Q: What does r2SCAN meta-GGA give for MgZn$_{2}$S$_{3}$ (Imm2) (T = 600 K)?
A: The median free path (heat carriers) is 100 nm, the median speed (heat carriers) is 2.9 km/s and the median lifetime (heat carriers) is 31 ps.

Q: What does HSE06 + spin-orbit coupling give for LaMoN$_{3}$ (R3c)?
A: The undoped Seebeck coefficient (a, 900 K) is -198 μV/K and the undoped Seebeck coefficient (c, 900 K) is -239 μV/K.

Q: What does r2SCAN meta-GGA give for BaCaSn (Pnma) (T = 600 K)?
A: The lattice thermal conductivity within one 100 nm grain (a) is 0.61 W/(m K), the lattice thermal conductivity within one 100 nm grain (b) is 0.73 W/(m K) and the lattice thermal conductivity within one 100 nm grain (c) is 0.62 W/(m K).

Task: estimate the r2SCAN meta-GGA result for Sn$_{3}$GeO$_{5}$ (P2$_{1}$).
Answer: largest longitudinal e 0.52 C/m², largest longitudinal d 11.1 pC/N, largest shear d 28.4 pC/N, size of hydrostatic d 1.5 pC/N, largest longitudinal g 47.2 mV m/N and largest thickness coupling k2 1.2 %